{"compound": "(001)-(2×1) surface of Si with a Ge surface layer one atom thick, clean away from the reaction site", "system": "reaction PH2* → PH* + H* (decomposition of an adsorbed fragment; the group's H moves to a surface Ge atom that is two bonds from its site, and its P atom bonds to a surface Ge atom that is two bonds from its site) at the two atoms of one dimer (Ge-PH2 and Ge-H), periodic surface cell, 2.36 nm²", "method": "r2SCAN+rVV10", "remark": "a state with two lone dangling bonds may have a lower, spin-polarized form", "ZPE correction to the reaction energy [eV]": -0.01}
{"compound": "Si(111):Cl with one Cl per top Si", "system": "etch step (*Si)2SiCl2 + Cl2(g) → (*Si)SiCl3 + *SiCl (Cl2 breaking the Si-Si back bond; once the site has reacted with 1 Cl2), 1.15 nm^2 surface supercell", "method": "r2SCAN+rVV10", "remark": "a ligand bridges two atoms, which the equation doesn't show; an adsorbed atom starts beneath the surface; includes the strain of a crowded layer; other bonds change too", "zero-point vibrational energy correction to the reaction energy, separated reactants to product [eV]": 0.01}
{"compound": "Mo(110) at a terrace loading of 3.6 F/nm²", "system": "etch step *MoOF + *F → MoOF2(g) (the Mo is an adatom, and takes F from the terrace), 1.12 nm^2 surface supercell", "method": "r2SCAN+rVV10", "remark": "the open-shell product is less sure", "ΔZPE of reaction with the products at infinite separation [eV]": -0.04}
{"compound": "a-Si₃N₄", "system": "reaction Si-N + HF → Si-F + H-N of one molecule with one Si-N bond, single typical site: bond length 1.74 Å, Si under attack with 4 N neighbors, departing N with 3 Si neighbors and angles to the bond of 93° and 145°", "method": "r2SCAN+rVV10", "remark": "a learned potential made the glass; the molecule splits at another bond first; the attacked bond doesn't fully break", "ZPE correction to the reaction energy (from the gas-phase molecule and pristine glass) [eV]": 0.13}
{"compound": "m-HfO₂(1̄11) (clean)", "system": "reaction HfCl3* → HfCl2* + Cl* (further dissociation; following HfCl4 → HfCl3* + Cl*; the grafted Hf is bonded to two O of the surface), periodic surface cell, 1.31 nm²", "method": "r2SCAN+rVV10", "remark": "the initial surface has a lower form", "ZPE correction to the reaction energy [eV]": -0.01}
{"compound": "stepped 4H-SiC(0001̄) surface with bilayer steps, H-terminated except at the reaction site", "system": "reaction SiCl2(g) → SiCl2* (addition to dangling bonds; the Si atom bridges the two sites) at an atom of a step's edge and a top atom bonded to it (bare Si and bare C), periodic surface cell, 2.62 nm²", "method": "r2SCAN+rVV10", "zero-point vibrational energy (ZPVE) correction to the reaction energy of the product relative to the separated reactants [eV]": 0.08}
{"compound": "H-covered Si(110)", "system": "reaction Cl(g) + H* → HCl(g) (abstraction by a radical) at a surface Si atom, 1.25 nm² cell", "method": "r2SCAN+rVV10", "ΔE_ZPE of the overall reaction, from separated reactants to separated products [eV]": -0.03}
{"compound": "alpha-cristobalite SiO₂ (101) surface, single silanol coverage 4.9 /nm²", "system": "reaction O-AlMe(OiPr)* + O → O-AlMe(OCMe2)* + OH (hydrogen abstraction by a radical; following O-H* + AlMe2(OiPr) → O-AlMe(OiPr)* + CH4; the grafted Al is bonded to one O and one OH of the surface), periodic surface cell, 1.63 nm²", "method": "r2SCAN+rVV10", "ΔE_ZPE of the overall reaction, from separated reactants to separated products [eV]": -0.15}
{"compound": "amorphous InGaZnO₄ with 6.9×10¹⁴ OH/cm²", "system": "reaction O-H* + O-SiH2(NEt2)* → (O)2SiH2* + HNEt2 (later ligand exchange; following O-H* + SiH2(NEt2)2 → O-SiH2(NEt2)* + HNEt2; the grafted Si is bonded to one O of the surface), periodic surface cell, 1.16 nm²", "method": "r2SCAN+rVV10", "remark": "may be largely strain; one patch of a glass that a learned potential made", "ΔZPE of reaction (to separated products) [eV]": -0.01}
{"compound": "hydroxylated α-Al₂O₃(0001) with 15.3 bridging OH/nm²", "system": "reaction O-SiMe3* + H2O → O-H* + SiMe3(OH) (inhibitor's displacement; following O-H* + SiMe3(NMe2) → O-SiMe3* + HNMe2; the grafted Si is bonded to one O of the surface), periodic surface cell, 1.37 nm²", "method": "r2SCAN+rVV10", "remark": "other bonds change too", "ΔE_ZPE of the overall reaction, from separated reactants to separated products [eV]": 0.02}
{"compound": "W(110) at a terrace loading of 3.5 Cl/nm²", "system": "etch step *WCl3 + *Cl → WCl4(g) (the W is an adatom, and takes Cl from the terrace), 1.13 nm^2 surface supercell", "method": "r2SCAN+rVV10", "remark": "the open-shell product is less sure", "ΔZPE of reaction with the products at infinite separation [eV]": -0.05}
{"compound": "P-doped silica glass (PSG, atomic P/Si = 1/8, Si₃₂P₄O₇₄ supercell)", "system": "reaction P-O + NH3 → P-NH2 + H-O of one molecule with one P-O bond, one typical site, d(P–O) = 1.57 Å, ∠P–O–Si = 134°, attacked P coordination 4 O, leaving O coordination 1 P + 1 Si", "method": "r2SCAN+rVV10", "remark": "the glass is a bond-switching model; other bonds change too", "ZPE correction to the reaction energy (from the gas-phase molecule and pristine glass) [eV]": 0.11}
{"compound": "H/Ge(111) surface, H-covered everywhere but the reaction site", "system": "reaction Br* + H* → HBr(g) (recombinative desorption) at two neighbouring top atoms (Ge-Br and Ge-H), periodic surface cell, 1.25 nm²", "method": "r2SCAN+rVV10", "ΔZPE of reaction (to separated products) [eV]": -0.07}